tetragonal PbC4O4 (#141), neutral native oxygen interstitial, 36 atoms/cell | HSE06 | calculated largest eigenvalue gap in the neighborhood of the Fermi level 2.372 eV | calculated E_gap (HOMO-LUMO) 2.372 eV | total magnetic moment per cell 2 μB | largest single-site spin moment (m_max) 1.716 μB
rhombohedral In5Ga2P6As (#160), neutral arsenic on the gallium site (next to 1 As and 3 P), 42 atoms/cell | r2SCAN | calculated largest eigenvalue gap in the neighborhood of the Fermi level 0.368 eV | calculated E_gap (HOMO-LUMO) 0.368 eV
tetragonal Li2TlGaSe4 (#82), neutral gallium on the thallium site, 64 atoms/cell | HSE06 | calculated largest eigenvalue gap in the neighborhood of the Fermi level 2.238 eV | calculated E_gap (HOMO-LUMO) 2.238 eV
trigonal Ge6SSeTe4 (#156) | r2SCANh | calculated largest eigenvalue gap in the neighborhood of the Fermi level 0.763 eV | calculated E_gap (HOMO-LUMO) 0.763 eV